| Crystal | Symmetry | Method | Remark | Magnetic moment [μB/atom] |
|---|---|---|---|---|
| orthorhombic Li7O3 | Pmmn | DFT-r2SCAN | - | 0.00 |
| orthorhombic CaTi2O4 | Pnma | r²SCAN+U | - | 0.00 |
| MgHfZn2 | P3m1 | DFT-r2SCAN | the magnetic order is undecided | 0.13 |
| Re2RuZn2P3 | Pm | r²SCAN+rVV10 | the magnetic order is undecided | 0.05 |